## amorphous In-Ga-Zn oxide (In:Ga:Zn = 1:4:1), O atom (bonded to 3 Ga; 3.92 Å from the defect) at interstitial H (charge +1; as a hydroxyl; nearest metals Ga at 2.4 Å, Zn at 2.5 Å, Ga at 3.1 Å, Ga at 3.2 Å and Ga at 3.3 Å)
DFT (r2SCAN) results
remark: not checked against measurements; a learned potential made the glass; includes a lasting rearrangement of the glass; without the cell's charged background, about 0.2 eV higher per unit of positive charge; with the core hole its sign may differ
initial-state O 1s binding-energy shift (relative to its element's mean in the defect-free film): 0.62 eV
initial-state O 1s binding-energy shift (relative to the same atom without the defect): 0.22 eV

## an O vacancy with added H near the interface of Al2O3 on GaN(0001), 1.1 Å into the amorphous Al2O3 from interface 1, the Ga face, (0001), of GaN against Al2O3
HISS results
remark: one site in one model; a metastable level in HSE06; includes a wider rearrangement of the stack; its depth differs with its charge; the same calculation in HSE06 missed its lab check
transition level above valence band of GaN (0/-1): 3.36 eV

## the gas-phase reaction MnCp(CO)2(NCMe) → MnCp(CO)(NCMe) + CO, NCMe: acetonitrile
ωB97M-V//PBE0-D3(BJ) results
remark: this method missed its lab check; unsure, as CCSD(T) disagrees
Gibbs energy of reaction at 700 K and 1 bar: 13 kJ/mol

## anosovite-type tantalum(V) nitride, Pt at an interstitial site (Pt<sub>i</sub>)
r2SCAN with HSE06 band edges results
remark: a lower state may be missing; spin-orbit coupling matters here, and is left out; less sure for a partly filled d or f shell
transition level above valence band (+2/0): 1.42 eV
transition level below conduction band (+2/0): 0.85 eV

## α-cristobalite SiO<sub>2</sub>(101) with a single-silanol density of 4.9 nm⁻², band of the bend of CH bonded to two C and Hf (mixed with the C-C stretch of CH bonded to two C and Hf; the highest in wavenumber of 6 such; 4 modes per cell) at the reacting site after the step O-H* + HfCp2Me2 → O-Hf(C5H5)2Me* + CH4, 1.6 nm² cell
rev-vdW-DF2 results
remark: such values missed their lab check in r2SCAN+rVV10; the product may have lower forms
harmonic wavenumber (intensity-weighted mean): 1428 cm-1

## gaseous GeBrI3, name: bromotriiodogermane
binary-encounter-Bethe (BEB) theory on G0W0 levels//ωB97X-D3(BJ) results
remark: not checked against measurements
electron-impact ionization rate coefficient (Maxwellian electrons, kT = 2 eV): 1.1e-15 m³/s
electron-impact ionization rate coefficient (Maxwellian electrons, kT = 3 eV): 8.5e-15 m³/s
electron-impact ionization rate coefficient (Maxwellian electrons, kT = 5 eV): 4.9e-14 m³/s
electron-impact ionization rate coefficient (Maxwellian electrons, kT = 10 eV): 2.1e-13 m³/s

## surface step AlH(CH<sub>3</sub>)<sub>2</sub>(ads) → AlH(CH<sub>3</sub>)(ads) + CH<sub>3</sub>(ads) on Al/Co-terminated CoAl(110) with a preadsorbed CO coverage of 6.6 nm⁻², 0.91 nm² cell
RPBE//rev-vdW-DF2 results
remark: the layer rearranges into a higher form than its reference, and a lower one may exist
activation barrier from the adsorbed reactant: 0.77 eV
reverse activation barrier from the separately adsorbed products: 0.97 eV
energy of the transition state relative to the gas-phase reactant: 0.11 eV

## zinc-blende silicon carbide, Co substitutional on Si (Co<sub>Si</sub>), net spin 1 μB at charge 0 and 2 μB at charge -1, in a metastable form at charge -1
DD-r2SCAN results
remark: such values missed their lab check
emission width at 0 K (electron capture at charge 0): 0.39 eV
emission width at 0 K (hole capture at charge -1): 0.34 eV

## Si–Si oxidation by ClO⁻(aq) in silicon modeled as the SiHF<sub>2</sub>-SiH<sub>3</sub> cluster, 3 further explicit waters, etchant at 1 mol/L, multistep oxidation
LC-ωPBE-D3(BJ)/SMD//B3LYP-D4 results
remark: this method missed its lab check; no saddle was found, so a constrained structure stands in for it
Gibbs energy of the second transition state relative to the separated reactants (Si-O forms and Si-O breaks, 25 °C): 38.2 kJ/mol

## an extra Cl atom in amorphous Ta50C25N25, in one cell, at the highest saddle of the easiest endless path, with nearby atoms Ta 2.34, Ta 2.35, Ta 2.35, N 2.57, Ta 2.57 Å away, without zero-point energy
RPBE on rescaled r2SCAN geometries results
remark: not checked against measurements; for H in metallic glasses such barriers are mostly above the measured ones; a learned potential made the glass
activation energy of permeation (per atom, from Cl2 gas): 3.19 eV

## trigonal lithium niobate, Fe substitutional on Nb (Fe<sub>Nb</sub>)
DD-RSH-CAM results
remark: less sure for a partly filled d or f shell; an unsure finite-size correction; the carriers may be the host's own; a charge may not be stable; this method missed its lab check
transition level above valence band (+6/+5): 1.26 eV
transition level below conduction band (+6/+5): 4.94 eV

## H⁺ release in aqueous medium ([Ba(C<sub>6</sub>H<sub>4</sub>O<sub>2</sub>)(H<sub>2</sub>O)<sub>6</sub>] + H<sub>2</sub>O ⇄ [Ba(C<sub>6</sub>H<sub>4</sub>O<sub>2</sub>)(OH)(H<sub>2</sub>O)<sub>6</sub>]⁻ + H⁺), ligand, in any protonation state: catecholate
PBE0-D3(BJ)/SMD//B3LYP-D4 with 12 explicit outer waters results
remark: the same calculation in ωB97M-V/SMD missed its lab check; the method's mean absolute error on like measurements is 2.2 log units
pKa at 25 °C: 12.4

## fluorinated α-Al<sub>2</sub>O<sub>3</sub>(0001) with 15.3×10¹⁴ F/cm², reaction Al(SCH3)2* + F* → Al vacancy + AlF(SCH3)2(g) at a top Al atom (originally bonded to 3 O and 3 F), 1.37 nm² cell
RPBE//r2SCAN+rVV10 results
remark: not checked against measurements; a state may be metastable
desorption energy of the etch product: -0.47 eV

## cubic Sc2O3 (Ia-3), F on O's site next to Zr on Sc's site, charge 0, on the Sc site with 6 O at 2.08 to 2.16 Å, atom: Zr with 5 O at 2.05 to 2.24 Å and 1 F at 2.64 Å, part of the defect
PBEsol ΔSCF on r2SCAN geometries results
remark: such values missed their lab check, which had only other elements
core-level Zr 3d binding-energy shift (relative to Zr on Sc's site at charge +1): -1.55 eV

## the gas-phase ligand exchange TaH3Cp2 + AlCl3 → TaH3CpCl + AlCpCl2
ωB97X-D3(BJ) results
transition-state entropy at 298 K and 1 bar (relative to the separated reactants, singlet path, step 1 of 2): -173.1 J/(mol K)
zero-point contribution to the transition-state enthalpy (relative to the separated reactants, singlet path, step 1 of 2): 0.6 kJ/mol

## Ga2O3 (R-3c), corundum-type structure, in shear on (0001) along [1-100], other stresses relaxed
RPBE results
remark: the same calculation in r2SCAN missed its lab check
ideal shear strength (first peak of the true stress): 5.89 GPa

## gas-phase dissociation Sc(NEtMe)2(OH) → Sc(NEtMe)(OH) + NEtMe
PBE0-D3(BJ)//ωB97X-D3(BJ) results
remark: not checked against measurements
bond dissociation energy at 0 K: 3.54 eV

## amorphous indium gallium zinc oxide with an atomic ratio of In:Ga:Zn = 2:1:1, 9 non-hydroxyl O atoms (those within 4 Å of the defect) at interstitial H (charge -1; as a hydroxyl; nearest metals Zn at 2.6 Å, In at 2.7 Å, In at 3.0 Å, In at 3.1 Å and In at 3.1 Å)
DFT (r2SCAN) results
remark: not checked against measurements; a learned potential made the glass; metals trap two of the electrons, and in HSE06 such forms are almost never as stable as charge +1; includes a lasting rearrangement of the glass; without the cell's charged background, about 0.2 eV higher per unit of positive charge
mean initial-state O 1s binding-energy shift (relative to the same atoms without the defect): -0.11 eV

## amorphous indium gallium zinc oxide with an atomic ratio of In:Ga:Zn = 1:2:1, O atom (bonded to 3 In and 1 Ga; 2.78 Å from the defect) at an O vacancy with two H 2.2 and 4.7 Å away (charge +2; as one H on metal and a hydroxyl; the missing O was bonded to 2 In, 1 Ga and 1 Zn; the metals nearest to the vacant site are Zn at 2.0 Å, Ga at 2.1 Å, In at 2.5 Å, In at 2.9 Å and Ga at 3.2 Å)
HSE06 on r2SCAN geometries results
remark: such values missed their lab check; a learned potential made the glass
quadrupole coupling C_Q of ¹⁷O: 2.06 MHz

## trimolybdenum silicide (Pm-3n, No. 223), freestanding [110]-oriented nanowire, 0.43 nm in diameter,, 7 atoms per repeat, as Mo5Si2, 300 K, current along the wire
DFT (r2SCAN) results
remark: not checked against measurements; magnetic here, unlike the bulk, perhaps spuriously; functionals differ widely on its moments; gapped, so only thermal carriers conduct and the value is very unsure; a lower magnetic state may have been missed
ballistic conductance: 0.000 G₀
ballistic conductance per cross-sectional area: 0.000 ×10¹⁵ S/m²
ratio to the bulk's ballistic conductance per area: 0.000
ratio to the bulk's conductivity (at the same constant relaxation time): 0.000

## splitting of the Ge-Ge bond by HF under aqueous conditions in the GeH<sub>2</sub>(GeH<sub>3</sub>)-GeH<sub>3</sub> cluster representing germanium, 4 further explicit waters, etchant at 1 mol/L, direct path with no adduct
PBE0-D3(BJ)/SMD//B3LYP-D4 results
remark: this method missed its lab check; a structure keeps a stray imaginary mode
Gibbs energy of the transition state relative to the separated reactants (Ge-F forms, Ge-Ge breaks and 4 H transfers, 25 °C): 158.8 kJ/mol

## interfacial Al dangling bond backed by three N, with H added, in Si<sub>3</sub>N<sub>4</sub> on the polar faces of Al<sub>0.25</sub>Ga<sub>0.75</sub>N, 0.7 Å into the Al0.25Ga0.75N from interface 1, the metal face, (0001), of Al0.25Ga0.75N against Si3N4
hybrid DFT (HSE06) results
remark: one site in one model
net spin moment (charge state 0): 0.00 μB

## amorphous indium gallium zinc oxide with an atomic ratio of In:Ga:Zn = 3:1:1, O atom (bonded to 2 In and 1 Ga at 1.86 to 2.24 Å), defect-free, quenched sample 6
HSE06 on r2SCAN geometries results
remark: such values missed their lab check; a learned potential made the glass
quadrupole coupling C_Q of ¹⁷O: 2.71 MHz

## gaseous TeOF3, name: trifluorooxotellurium
binary-encounter-Bethe (BEB) theory on G0W0 levels//ωB97X-D3(BJ) results
remark: not checked against measurements
total electron-impact ionization cross section at 15 eV: 0.175 Å²
total electron-impact ionization cross section at 20 eV: 1.55 Å²
total electron-impact ionization cross section at 30 eV: 4.24 Å²
total electron-impact ionization cross section at 50 eV: 7.10 Å²
total electron-impact ionization cross section at 70 eV: 8.23 Å²
total electron-impact ionization cross section at 100 eV: 8.67 Å²

## ruthenium monosilicide (Pm-3m, No. 221), in tension along [210], other stresses relaxed
DFT (r2SCAN) results
transverse strain (perpendicular to the load and to [001], at 1% tensile strain): -0.5 %
transverse strain (perpendicular to the load and to [001], at 2.5% tensile strain): -1.1 %
transverse strain (perpendicular to the load and to [001], at 5% tensile strain): -2.1 %

## Y at a Σ = 13 (510)[001] symmetric tilt GB in body-centred cubic Mo, most stable site, one solute atom per 0.76 nm²
DFT (r2SCAN) results
shortest Y-Mo distance from the solute: 3.03 Å
Bader charge of the Y solute: 1.48 e
Voronoi volume of the Y solute: 21.0 Å³

## hydrogen-terminated diamond(100) (2×1), a single H on every dimer atom, after 1.0 HCl per nm² have adsorbed, 1.01 nm² cell
r2SCAN+rVV10 results
remark: a rebuilt layer, which a real surface needn't reach; from a provisional projection
mean Cl-C ICOHP (added Cl bonded to 1 C): -7.57 eV
mean Cl-C bond order ICOBI (added Cl bonded to 1 C): 0.92

## a-GaZnO (Ga:Zn = 1:2), O atom (bonded to 1 Ga and 2 Zn; to 1 Ga and 3 Zn without the defect; 3.20 Å from the defect) at an O vacancy holding one H (charge +1; as H on metal; the missing O was bonded to 4 Zn; nearest metals Zn at 1.7 Å, Zn at 1.9 Å, Zn at 2.1 Å, Zn at 2.4 Å and Zn at 3.4 Å)
DFT (r2SCAN) results
remark: not checked against measurements; a learned potential made the glass; without the cell's charged background, about 0.2 eV higher per unit of positive charge; with the core hole its sign may differ
initial-state O 1s binding-energy shift (relative to its element's mean in the defect-free film): -0.05 eV
initial-state O 1s binding-energy shift (relative to the same atom without the defect): -0.16 eV

## wurtzite AlN (P63mc), Ti on Al's site next to Zn on Al's site, charge -1, spin 1/2, about Cs symmetry, nucleus: Al with 4 N at 1.85 to 1.90 Å, 3.19 Å from the atom with the most spin, mean of 2 alike
hybrid DFT (HSE06) results
remark: the isotropic part lacks core polarization
isotropic ²⁷Al hyperfine coupling a: 11.3 MHz
axial ²⁷Al hyperfine coupling b (A∥ = a + 2b): 0.96 MHz

## hydroxyl-covered monoclinic HfO<sub>2</sub>(-111) with OH densities of 2.3 nm⁻² (terminal) and 2.3 nm⁻² (bridging), surface Hf atom (bonded to 6 O, and to O of the adsorbate; 1.9 Å below the adsorbate-free surface's top heavy atom) beside the adsorbed product of the step O-W(NtBu)2(NMe2)* + H2O → O-W(NtBu)2(OH)* + HNMe2 (earlier: W(NtBu)2(NMe2)2 binds at O-H and loses NMe2 as HNMe2), coverage 0.76 per nm²
HSE06 ΔSCF on r2SCAN+rVV10 geometries results
remark: its lab check passed, but had no case like this; its calibration, in a metal, may not carry over; the product may have lower forms; less sure for a transition metal in a compound
core-level Hf 4f7/2 binding energy (from the vacuum level of the adsorbate-free surface, calibrated to one measured line): 21.27 eV

## oxygen vacancy near the interface of nitridation-treated SiO<sub>2</sub> on the polar surfaces of 4H-SiC, 2.1 Å into the amorphous SiO2 from interface 1, the Si face, (0001), of 4H-SiC against nitrided SiO2, total charge 0, reaction: Si-Si + H2O → Si-OH + H-Si
DFT (r2SCAN) results
remark: one path at one site in one model; not checked against measurements
forward barrier: 0.75 eV
reverse barrier: 2.64 eV
reaction energy (final less initial state): -1.89 eV

## bare In<sub>0.5</sub>Ga<sub>0.5</sub>As (110) substrate, surface Ga atom (bonded to 3 As, and to O of the adsorbate; 2.6 Å below the adsorbate-free surface's top heavy atom) beside intact adsorbed O2, coverage 0.69 per nm²
r2SCAN+rVV10 results
remark: the alloy is an ordered stand-in; a bond of the surface opens
shortest bond length Ga-As: 2.42 Å
longest bond length Ga-As: 2.46 Å
bond length Ga-O (to the adsorbate): 1.91 Å